Calculated properties

With r²SCAN+rVV10, we obtain for sodium iridium oxide (Na₂IrO₄) (Pbam, orthorhombic) (remark: the magnetic order is undecided) a magnetic moment of 0.14 Bohr magnetons per atom.

With r2SCAN meta-GGA, we obtain for tantalum nickel boride (TaNi₂B₂) (I4/mmm, tetragonal) a mean atomic volume of 9.6 Å^3/atom.

With the Bethe-Salpeter equation (on r²SCAN's bands, from HSE06's gap), we obtain for MgGe(BO₃)₂ (R3̄, rhombohedral) (gap: HSE06) a first bright exciton energy (based on the HSE06 gap) of 5.78 eV.

With r2SCAN meta-GGA, we obtain for LiMgBN2 (R3m) a mean atomic volume of 11.3 Å^3/atom.

Calculations on LaHfTaO6 (Cm) with DFT (PBE) yield a ρ of 7.27 g/cm3, an E_compound − E_competing phases of 21 meV/atom and a cohesive energy per atom of 7.46 eV/atom.

With r2SCAN meta-GGA, we obtain for Lu3YN4 (R-3m) a calculated VBM–CBM gap of 0.29 eV.

Calculations on LiFe₂SbO₆ (Pnn2, orthorhombic) with r²SCAN+U yield a mean atomic volume of 10.6 Å^3/atom.

With r²SCAN+rVV10, we obtain for KOH·4H₂O (P1, triclinic) a calculated minimum direct band gap of 5.43 eV.

Calculations on bismuth aluminum vanadium oxide (Bi₂Al₂V₂O₉) (Pbam, orthorhombic) with r2SCAN meta-GGA yield a mean atomic volume of 12.9 Å^3/atom.

Calculations on the U-Be-Al compound U₆Be₂Al (P6/mmm, hexagonal) with r2SCAN meta-GGA yield a B0 of 154 GPa.

With a test of r²SCAN+rVV10's magnetic order (no splitting calculated), we obtain for cesium manganese selenide (Cs₂MnSe₂) (Ibam, orthorhombic) a HSE06 mean altermagnetic band splitting of 0.000 eV.

With r2SCAN meta-GGA, we obtain for potassium nickel oxide (K₄NiO₄) (I4̄2m, tetragonal) a ρ of 2.13 g/cm3, an E_compound − E_competing phases of 108 meV/atom and a cohesive energy per atom of 3.36 eV/atom.

With r2SCAN meta-GGA, we obtain for LaAgAu (P-62m) a B0 of 79 GPa.

With r2SCAN meta-GGA, we obtain for EuOS (Cmce) (remark: the magnetic order is undecided) a magnetic moment of 2.04 Bohr magnetons per atom.

Calculations on Co₂SiP (Pmn2₁, orthorhombic) with r2SCAN meta-GGA yield a mean atomic volume of 11.3 Å^3/atom.

Calculations on RbPF₆ (R3̄, rhombohedral) with r2SCAN meta-GGA yield a formation energy per atom of -3.03 eV/atom.